With r2SCAN+rVV10, we obtain for the reaction Al* + F* + H2(g) → AlH* + HF(g) at a top Al atom (originally bonded to 6 F) on α-AlF$_3$(01$\bar{1}$2) at the hexacoordinated surface site (surface unit cell of 1.92 nm²) (remark: not checked against measurements) a ΔE$_{uptake}$ of the ligand of 1.97 eV.